First-principles data

As1 In1 S3 [Cmc2_1, orthorhombic], conduction electrons; r²SCAN with spin–orbit coupling (remark: The undoped crystal's own electrons and holes change the coefficient by 10 μV/K or more up to 10¹⁸ per cm³ at 900 K, and the second set's often at heavier doping and lower temperature too. Those values hang on the gap, and on giving electrons and holes the same relaxation time. r2SCAN usually makes a gap too narrow. HSE06 gives these bands a gap of 1.48 eV); Seebeck coefficient at 600 K (doping 1e+18 per cm³) -553 μV/K; Seebeck coefficient at 600 K (doping 1e+19 per cm³) -356 μV/K; Seebeck coefficient at 600 K (doping 1e+20 per cm³) -176 μV/K; Seebeck coefficient at 600 K (doping 1e+21 per cm³) -68 μV/K
Cu2 Mg1 S1 Se3 Si1 [Cm, monoclinic], p-type transport; r²SCAN with spin–orbit coupling; Seebeck coefficient at 600 K (doping 1e+18 per cm³) 709 μV/K; Seebeck coefficient at 600 K (doping 1e+19 per cm³) 512 μV/K; Seebeck coefficient at 600 K (doping 1e+20 per cm³) 320 μV/K; Seebeck coefficient at 600 K (doping 1e+21 per cm³) 165 μV/K